r2SCAN+U shifted to the HSE06 gap gives K₂MnPO₃F₄ [P2₁/c] a refractive index at 589 nm (along b) of 1.48, a refractive index at 589 nm (at 7° from a) of 1.51 and a refractive index at 589 nm (nearly perpendicular to the ab plane) of 1.53.

r2SCAN+rVV10 shifted to the HSE06 gap predicts that Ca₄P₂Te [I4̄2d] has a refractive index at 589 nm (across c) of 3.08 and a refractive index at 589 nm (along c) of 3.11.

r2SCAN+rVV10 shifted to the HSE06 gap gives RbPb₂YCl₈ [P2/m] a refractive index at 589 nm (at 32° from c) of 1.84, a refractive index at 589 nm (at 32° from a) of 1.90 and a refractive index at 589 nm (along b) of 1.91.

r2SCAN+rVV10 shifted to the HSE06 gap predicts that C₁₄H₁₆FN₅O₃ [P1̄] has a refractive index at 589 nm (at 35° from a) of 1.55, a refractive index at 589 nm (at 7° from c) of 1.95 and a refractive index at 589 nm (at 36° from b) of 2.20.

r2SCAN+rVV10 shifted to the HSE06 gap predicts that Cs₄P₂Se₉ [C2/c] has a refractive index at 589 nm (at 18° from a) of 2.28, a refractive index at 589 nm (along b) of 2.32 and a refractive index at 589 nm (at 21° from c) of 2.61.

r2SCAN shifted to the HSE06 gap predicts that Y3VO7 [C2221] has a refractive index at 589 nm (along a) of 2.30, a refractive index at 589 nm (along b) of 2.36 and a refractive index at 589 nm (along c) of 2.32.

r2SCAN+U shifted to the HSE06 gap predicts that K₂WF₇ [C2/c] has a refractive index at 589 nm (at 7° from c) of 1.48, a refractive index at 589 nm (along b) of 1.52 and a refractive index at 589 nm (nearly perpendicular to the bc plane) of 1.54.

r2SCAN+rVV10 shifted to the HSE06 gap predicts that Nb(PF₆)F₄ [P1̄] has a refractive index at 589 nm (at 40° from b) of 1.48, a refractive index at 589 nm (at 5° from a) of 1.49 and a refractive index at 589 nm (at 41° from c) of 1.52.

r2SCAN shifted to the HSE06 gap predicts that CdBeSe2 [I-42d] has a refractive index at 589 nm (across c) of 2.63 and a refractive index at 589 nm (along c) of 2.53.

r2SCAN shifted to the HSE06 gap gives Yb(SeO₃)F [P1̄] a refractive index at 589 nm (nearly perpendicular to the bc plane) of 1.60, a refractive index at 589 nm (at 9° from c) of 1.70 and a refractive index at 589 nm (at 7° from b) of 1.77.

r2SCAN shifted to the HSE06 gap predicts that NaBa₃TaO₆ [R3̄c] has a refractive index at 589 nm (across c) of 1.98 and a refractive index at 589 nm (along c) of 1.97.

r2SCAN+rVV10 shifted to the HSE06 gap predicts that C₇H₈S [P2₁/c] has a refractive index at 589 nm (along b) of 1.73, a refractive index at 589 nm (at 11° from a) of 1.85 and a refractive index at 589 nm (at 16° from c) of 1.96.